DFT results

Formula & Case & Method & Remark & Transition level above valence band of amorphous InGaZnO4 (+1/0) [eV] \\
\hline
V_O with added N near the a-SiO₂/a-InGaZnO₄ interface & 1.3 Å into the amorphous InGaZnO4 from interface 1 & TASK & one site in one model; a metastable level in HSE06; the glass itself may hold the carrier; the same calculation in HSE06 missed its lab check & 0.13 \\